Crystal	Space group	Method	Remark	Formation energy [eV per atom]
Tl3AsO3	R3m, No. 160	DFT (PBE)	-	-0.79
Sc2YN3	P-3m1	DFT (PBEsol)	-	-1.98
Y4AgHg2Cd	R-3m, No. 166	r²SCAN+SOC	doubtful: it includes the strain energy of another functional's geometry	-0.54
ordered Au3Ga0.5Al0.5F6	R-3m, No. 166	DFT (PBE)	doubtful: it includes the strain energy of another functional's geometry	-1.23